BEEF-vdW predicts that orthorhombic ordered TiIrSi₀.₅Ge₀.₅ (Pmn2₁) (remark: doubtful: it includes the strain energy of another functional's geometry) has a TiIrSi–TiIrGe mixing energy (Pnma endmembers as reference) of 3.354 meV/atom.
r2SCAN+D3(BJ) gives monoclinic ordered TiIrSi₀.₇₅Ge₀.₂₅ (Pm) (remark: doubtful: it includes the strain energy of another functional's geometry) a TiIrSi–TiIrGe mixing energy (Pnma endmembers as reference) of -1.322 meV/atom.